r2SCAN, with a core hole gives Re3HSe4 (P-1) (element: Re) a site-averaged rhenium 4f7/2 XPS binding energy calculated with a core hole of 41.03 eV and a maximum Re 4f7/2 BE difference between sites of 0.17 eV.